We ran GGA-PBE on Co4NiPt (P-6) and found that its net magnetic moment μ is 1.3 μB/atom.
We ran HSE on barium zirconium borate (R3̄, #148) and found that its net magnetic moment μ is 0.0 μB/atom.
We ran HSE on barium aluminate (P6₃22, #182) and found that its net magnetic moment μ is 0.0 μB/atom.
When BaP4 (P42/nmc) is calculated with r2SCAN+rVV10, the net magnetic moment μ is 0.0 μB/atom.